Calculated properties

Q: What does PET-OMat-S (machine-learned potential) give for ScRuGa (space group P-62m, #189)?
A: The formation energy is -0.59 eV per atom.

Q: What does PBEsol+U give for ZnSiO3 (space group R3c)?
A: The electron effective mass is 0.33 electron masses.